Computed values

Q: What does vdW-DF2 give for CoSn$_{2}$ in I4/mcm (+0.8% (100) biaxial strain)?
A: The electronic density of states near the Fermi level (within about 0.2 eV) is 0.733 states/eV per atom, the elastic strain energy is 1.256 meV per atom and the half-trace of the in-plane stress tensor (compression negative) is 1.050 GPa.

Q: What does optB88-vdW+SOC give for Be$_{5}$Fe in F$\bar{4}$3m (+3% strain applied along the [001] axis)?
A: The electronic density of states near the Fermi level (within about 0.2 eV) is 0.543 states/eV per atom, the maximum site-projected spin moment is 1.274 μB and the largest orbital moment magnitude on any atom is 0.110 μB.

Task: estimate the DFT (r2SCAN) result for Mn2Fe3Co2 in Cm (+5.4% shear strain between [010] and [001]).
Answer: electronic density of states near the Fermi level (within about 0.2 eV) 0.560 states/eV per atom, spin polarization near the Fermi level -49.40 % and maximum site-projected spin moment 3.513 μB

Task: estimate the DFT (LDA) result for PuSn$_{3}$ in Pm$\bar{3}$m (remark: not the ground state).
Answer: electronic density of states near the Fermi level (within about 0.2 eV) 1.849 states/eV per atom, average electron speed at the Fermi level 1.781 10⁵ m/s, spin polarization near the Fermi level 72.48 %, VRH shear modulus G 40.35 GPa, isotropic Young's modulus in the Voigt–Reuss–Hill (VRH) scheme 103.0 GPa and C$_{11}$ 117.3 GPa

Q: What does DFT-PBEsol give for AgPtCu$_{2}$ in P2/c (-1% (001) biaxial strain)?
A: The electronic density of states near the Fermi level (within about 0.2 eV) is 0.370 states/eV per atom, the elastic strain energy is 2.910 meV per atom and the half-trace of the in-plane stress tensor (compression negative) is -3.259 GPa.

Q: What does DFT (LDA) give for RuAg$_{3}$Co$_{2}$ in P3m1 (same cell size and shape as RuNi$_{3}$Co$_{2}$)?
A: The electronic density of states near the Fermi level (within about 0.2 eV) is 0.800 states/eV per atom, the spin polarization near the Fermi level is -10.46 % and the maximum site-projected spin moment is 1.292 μB.

Task: estimate the DFT (LDA) result for Ag$_{8}$Ni in I4/mmm.
Answer: electronic density of states near the Fermi level (within about 0.2 eV) 0.342 states/eV per atom

Task: estimate the DFT (LDA) result for MoS$_{2}$ in R$\bar{3}$m.
Answer: electronic density of states near the Fermi level (within about 0.2 eV) 0.431 states/eV per atom and average electron speed at the Fermi level 3.859 10⁵ m/s

Task: estimate the DFT (r2SCAN) result for Ru3Ni2Cu in P4mm (on the lattice of Co3Ni2Cu).
Answer: electronic density of states near the Fermi level (within about 0.2 eV) 0.969 states/eV per atom

Q: What does DFT (r2SCAN) give for CoIn$_{4}$Cu$_{5}$ in P3m1 (same cell size and shape as CoAg$_{4}$Cu$_{5}$)?
A: The electronic density of states near the Fermi level (within about 0.2 eV) is 0.399 states/eV per atom and the maximum site-projected spin moment is 1.653 μB.

Q: What does SOGGA give for NaPtTl$_{2}$F$_{6}$ in I4/mmm?
A: The electronic density of states near the Fermi level (within about 0.2 eV) is 0.491 states/eV per atom.

Q: What does r2SCAN-L give for Pt$_{2}$Cu$_{3}$Ga$_{2}$ in R3m (+3% strain applied along the [0001] axis)?
A: The electronic density of states near the Fermi level (within about 0.2 eV) is 0.406 states/eV per atom.

Q: What does DFT (r2SCAN) give for Sc2Zn in I4/mmm (on the lattice of Sc2Ag)?
A: The electronic density of states near the Fermi level (within about 0.2 eV) is 1.279 states/eV per atom and the average electron speed at the Fermi level is 2.063 10⁵ m/s.

Q: What does DFT (LDA) give for rock salt SnP?
A: The electronic density of states near the Fermi level (within about 0.2 eV) is 0.313 states/eV per atom and the average electron speed at the Fermi level is 14.19 10⁵ m/s.

Task: estimate the DFT-PBEsol result for B2 CoFe (+3% (110) biaxial strain).
Answer: electronic density of states near the Fermi level (within about 0.2 eV) 0.806 states/eV per atom, average electron speed at the Fermi level 3.613 10⁵ m/s, spin polarization near the Fermi level -62.35 %, maximum site-projected spin moment 2.749 μB, MCA energy (positive for easy-axis anisotropy) -0.049 meV per atom and MAE density (easy axis if positive) -0.684 MJ/m³
When unstrained Fe0.5Co0.5 (alloy) is measured, the magnetic anisotropy constant is -0.0068 MJ/m³ (293 K, K1). When unstrained CoFe (Pm-3m) is measured, the ordered moment is 2.9 μB (for Fe, ordered alloy, neutron diffraction and magnetometer).

Task: estimate the DFT (r2SCAN) result for W$_{2}$NiAg in Pmm2 (4 GPa).
Answer: electronic density of states near the Fermi level (within about 0.2 eV) 0.642 states/eV per atom and average electron speed at the Fermi level 3.788 10⁵ m/s

Task: estimate the DFT-PBEsol result for YbPt$_{5}$ in Cm (-2% (001) biaxial strain) (remark: doubtful: the average over energy may be far from the value at the Fermi level itself, and can even change the other way).
Answer: electronic density of states near the Fermi level (within about 0.2 eV) 2.934 states/eV per atom

Q: What does DFT (LDA) give for Cr$_{4}$CoNiB$_{4}$ in Pmmm?
A: The electronic density of states near the Fermi level (within about 0.2 eV) is 0.679 states/eV per atom.

Q: What does AM05 give for WRhNi$_{2}$ in I4/mmm (-1.5% (100) biaxial strain) (remark: doubtful: the average over energy may be far from the value at the Fermi level itself, and can even change the other way)?
A: The electronic density of states near the Fermi level (within about 0.2 eV) is 0.701 states/eV per atom.

Q: What does hybrid DFT (HSE06) give for Ta$_{2}$MoS$_{4}$Se$_{2}$ in P$\bar{6}$m2 (ε$_{biax}$ = +3% in the (0001) plane, all other strains zero)?
A: The electronic density of states near the Fermi level (within about 0.2 eV) is 0.416 states/eV per atom.

Q: What does hybrid DFT (HSE06) give for BiTe in F$\bar{4}$3m (remark: doubtful)?
A: The electronic density of states near the Fermi level (within about 0.2 eV) is 0.765 states/eV per atom and the average electron speed at the Fermi level is 6.656 10⁵ m/s.

Task: estimate the WC result for Pt2Cu3Al5 in P4/mmm (+3.6% uniaxial strain along [110]).
Answer: electronic density of states near the Fermi level (within about 0.2 eV) 0.278 states/eV per atom

Q: What does DFT (r2SCAN) give for Nb$_{3}$WCo$_{2}$Ge$_{3}$ in Amm2?
A: The electronic density of states near the Fermi level (within about 0.2 eV) is 0.483 states/eV per atom, the spin polarization near the Fermi level is 8.63 % and the maximum site-projected spin moment is 0.682 μB.

Task: estimate the DFT (LDA) result for AuGaSeTe in P-6m2 (on the lattice of InGaSeTe).
Answer: electronic density of states near the Fermi level (within about 0.2 eV) 0.347 states/eV per atom

Q: What does DFT-PBEsol give for V4Pd in Fmmm (at 12 GPa)?
A: The electronic density of states near the Fermi level (within about 0.2 eV) is 1.145 states/eV per atom.

Task: estimate the LDA (VWN) result for KHgBr3 in Pm-3m.
Answer: electronic density of states near the Fermi level (within about 0.2 eV) 0.185 states/eV per atom

Q: What does DFT-PBEsol give for Ta$_{7}$Co in Im$\bar{3}$m?
A: The electronic density of states near the Fermi level (within about 0.2 eV) is 1.068 states/eV per atom.

Q: What does r2SCAN+D3(BJ)-ATM+SOC give for Ag$_{2}$Se$_{3}$ in R$\bar{3}$m?
A: The electronic density of states near the Fermi level (within about 0.2 eV) is 0.468 states/eV per atom.

Q: What does hybrid DFT (HSE06) give for AgNi$_{3}$Sn$_{3}$ in Cm?
A: The electronic density of states near the Fermi level (within about 0.2 eV) is 0.319 states/eV per atom.

Task: estimate the PBEsol+SOC result for RhPd$_{3}$ in Pmmn (remark: doubtful).
Answer: electronic density of states near the Fermi level (within about 0.2 eV) 2.287 states/eV per atom and maximum site-projected spin moment 0.003 μB

Task: estimate the r2SCAN+rVV10+SOC result for Ru$_{2}$Ni$_{3}$Al$_{3}$Si$_{2}$ in Amm2.
Answer: electronic density of states near the Fermi level (within about 0.2 eV) 0.282 states/eV per atom

Q: What does rev-vdW-DF2 give for Co2Ga3 in P-3m1 (+2% uniaxial strain along [0001])?
A: The electronic density of states near the Fermi level (within about 0.2 eV) is 0.837 states/eV per atom.